At the LAK level, Al3In3P4As2 (space group Cm) (remark: doubtful: it includes the strain energy of another functional's geometry) shows an E_form of -0.53 eV/atom.